B3C5Ce2U2 [Pmm2] by optB86b-vdW (remark: doubtful: it includes the strain energy of another functional's geometry) => enthalpy of formation -0.41 eV per atom
Co5Ir [Cm], (010) surface, 5.1 Å thick by SevenNet-0 (machine-learned potential) => specific surface energy 2.63 J m⁻²
CoSnTi [Pnma] by r2SCAN => mean density of states in a window of roughly ±0.4 eV centred on E_F 0.530 states/eV per atom
L12 Fe3Ge, Ag_Fe center, 1 out of 24 by PBEsol => substitution energy E_sub 1.52 eV
I4O3W2 [P-1], Te_I center (site 3 of 3), 1 out of 16 by optPBE-vdW (remark: doubtful: the moment doesn't fit the electron count, so bands are partly filled on this k-mesh) => total magnetization of the cell 0.654 Bohr magnetons, largest local spin magnetic moment μ_spin 0.102 Bohr magnetons
La5Si3O [Fmmm], Ga substituting for Si (9-fold site), 1 in 12 by r2SCAN+SOC (remark: doubtful: it includes the strain energy of another functional's geometry) => substitution energy E_sub 0.36 eV
AgGe2Y2 [P4/mbm] by LDA => mean density of states in a window of roughly ±0.4 eV centred on E_F 0.462 states/eV per atom
Al4FeGe2Sc2 [I4/mmm] by PET-MAD-S 1.6 (machine-learned potential) => atomic volume 16.9 Å3/atom
Au2Pd5Zn2 [C2/m], (010) surface, 4.0 Å thick by r2SCAN => mean density of states in a window of roughly ±0.2 eV centred on E_F 0.464 states/eV per atom
MnNiS3Se [Cm] by HSE06 => calculated E_gap 0.00 eV
CoFeMn2Ni2Pd2 [P2/m] by PET-OMat-S (machine-learned potential) => isotropic aggregate V_S 2.525 km s⁻¹, θ_D from the mean sound velocity 354.9 K
Cs2MnBr6 [Fm-3m] by HSE06 => largest local spin magnetic moment μ_spin 3.596 Bohr magnetons